Simulation summary

willemite-II Si3N4, +1% equibiaxial strain in (001); HSE06@PBE; calculated energy gap 5.45 eV [measured: unstrained Si3N4 (amorphous): band gap 5.0 eV (stoichiometric)]
Al5InN6 (P2/m); HSE06; calculated energy gap 4.77 eV
WTiS4 (Imma), under an applied pressure of 20 GPa; r²SCAN; calculated energy gap 0.00 eV
MgCl2, isolated sheet; WC; calculated energy gap 6.02 eV